## transition state of the gas-phase ligand exchange Co(Me-amd)2 + BH3 → CoH(Me-amd) + BH2N(C(CH3)(NCH3))(CH3), quartet path, step 2 of 2; Me-amd: N,N'-dimethylacetamidinate
ωB97X-D3(BJ) results
B-N distance (bond that the reaction forms): 1.40 Å
B-N Mayer bond order (bond that the reaction forms): 1.37

## the gas-phase protolysis BBr(NH2)2 + NH3 → B(NH2)3 + HBr
ωB97X-D3(BJ) results
B-N distance (new bond in the first product): 1.43 Å
B-N Mayer bond order (new bond in the first product): 1.33
Hirshfeld charge on the B in the first product: 0.20 e
H-Br distance (new bond in the second product): 1.42 Å
H-Br Mayer bond order (new bond in the second product): 0.99